DFT results

| Formula | Symmetry | Functional | Bulk modulus [GPa] |
|---|---|---|---|
| Er5Au2Bi | I4/mcm, no. 140 | r2SCAN+rVV10 | 73 |
| Sr16Mn7RuMo8O48 | P-1 | r2SCAN+U | 142 |
| Sc11Ir4In9 | Cmmm, no. 65 | r2SCAN+rVV10 | 94 |
| Ba8MnNb7O28 | Cm, no. 8 | r²SCAN | 50 |
| Ba2GaSnN | P2_1/m, no. 11 | r²SCAN | 40 |
| CoPt3O6 | Cmmm, no. 65 | r2SCAN+U+rVV10 | 228 |
| Bi2SnSe4 | R-3m, no. 166 | r2SCAN+rVV10 | 37 |
| SnVO4 | Cmmm, no. 65 | r2SCAN+U | 234 |
| Ba24CrSn7O40 | I-4 | r²SCAN | 45 |
| Mn6Fe7 | C2/m, no. 12 | r²SCAN | 105 |
| CsUVO6 | P2_1/c, no. 14 | r2SCAN+rVV10 | 45 |
| Hf36SnSi17C18 | P-6m2, no. 187 | GGA-PBEsol | 173 |
| BaAuAl2Ge | I4mm | r²SCAN | 65 |
| LiTaWO6 | R3, no. 146 | r2SCAN+rVV10 | 98 |
| TlBi2Se4 | R-3m | r2SCAN+rVV10 | 39 |
| Bi2OSe2 | C2/m, no. 12 | r2SCAN+D4 | 28 |